{"compound": "tetragonal SnO", "system": "F_O–H_i pair, defect charge +2, C1 point symmetry", "method": "DFT (r2SCAN)", "bond length H-O (at the defect, 72-site cell, one k-point) [Å]": 0.986, "bond length F-Sn (the shortest at the defect, 72-site cell, one k-point) [Å]": 2.267, "net spin moment [μB]": 0}